Calculated properties

With HSE06, we obtain for Pd4O3Cl2 [I-4m2] a calculated bandgap energy of 1.4 eV.